1. zincblende BeO with 16.7% Mg cation substitution, stress-free, one quasi-random Be40Mg8O48 cell: r2SCAN+rVV10 average effective coordination number of Be 4.0, mean bond length of beryllium atoms 1.661 Å, average effective coordination number of Mg 4.0, mean bond length of magnesium atoms 1.893 Å, average effective coordination number of O 3.7, mean bond length of oxygen atoms 1.676 Å
2. Be-alloyed rock-salt MgO containing 8 Be in place of Mg per 16 formula units, one quasi-random cell, stress-free, space group P1: r2SCAN+rVV10 (remark: not checked against measurements; the rock-salt cell is probably only metastable; the rock-salt cell is far from its ideal form) effective CN of Be atoms 3.5